When the reaction Si-O + CH3OH → Si-OCH3 + H-O of one molecule with one Si-O bond in Si$_2$N$_2$O in the amorphous state (at one 1.64 Å bond picked as typical, with the attacked Si bonded to 1 O and 3 N, and the leaving O to 2 Si at an angle of 114° to the bond) is calculated with r2SCAN+rVV10 (remark: this method missed its lab check on reaction energies; a learned potential made the glass; other bonds change too; the attacked bond doesn't fully break), the ΔG of reaction at 25 °C, 1 bar per gas is 3.27 eV, the ΔG of reaction at 400 °C, 1 bar per gas is 4.07 eV and the ΔG of reaction at 900 °C, 1 bar per gas is 5.10 eV.

We ran r2SCAN+rVV10 on the reaction Si-O + H2S → Si-SH + H-O of one molecule with one Si-O bond in fluorosilicate glass (SiOF) with 7% F (modelled as Si36F8O68) (at one 1.63 Å bond picked for a low transition state, with the attacked Si bonded to 4 O, and the leaving O to 2 Si at an angle of 132° to the bond) (remark: this method missed its lab check on reaction energies; the glass is a bond-switching model) and found that its ΔG of reaction at 25 °C, 1 bar per gas is 1.70 eV, its ΔG of reaction at 400 °C, 1 bar per gas is 2.30 eV and its ΔG of reaction at 900 °C, 1 bar per gas is 3.06 eV.

We ran r2SCAN+rVV10 on the reaction Al-O + NH3 → Al-NH2 + H-O of one molecule with one Al-O bond in Al$_2$SiO$_5$ in the amorphous state (at one 1.8 Å bond picked as typical, with the attacked Al bonded to 4 O, and the leaving O to 1 Si and 2 Al at angles of 92° and 138° to the bond) (remark: this method missed its lab check on reaction energies; a learned potential made the glass; other bonds change too; the search is unsure in glasses with a metal) and found that its ΔG of reaction at 25 °C, 1 bar per gas is 2.07 eV, its ΔG of reaction at 400 °C, 1 bar per gas is 2.73 eV and its ΔG of reaction at 900 °C, 1 bar per gas is 3.57 eV.

We ran r2SCAN+rVV10 on the reaction B-O + H2S → B-SH + H-O of one molecule with one B-O bond in borophosphosilicate glass (BPSG) with 3 B and 2 P atoms per 14 Si atoms (Si$_{28}$B$_6$P$_4$O$_{75}$ cell) (at one 1.36 Å bond picked for a low product, with the attacked B bonded to 3 O, and the leaving O to 1 B and 1 Si at an angle of 149° to the bond) (remark: this method missed its lab check on reaction energies; the glass is a bond-switching model; other bonds change too) and found that its ΔG of reaction at 25 °C, 1 bar per gas is 0.50 eV, its ΔG of reaction at 400 °C, 1 bar per gas is 1.11 eV and its ΔG of reaction at 900 °C, 1 bar per gas is 1.86 eV.